## α-quartz SiO2(10-10) with 7.6 vicinal silanols per nm², band of the antisymmetric C-H stretch of CH3 bonded to Si (6 modes per cell) at the reacting site after the step O-H* + SiMe3(NMe2) → O-SiMe3* + HNMe2, 1.3 nm² cell
r2SCAN+rVV10 results
remark: the product may have lower forms
average bond length for the stretching mode: 1.093 Å
Cartesian IFC between the bonded atoms in the bond direction: 30.3 eV/Å²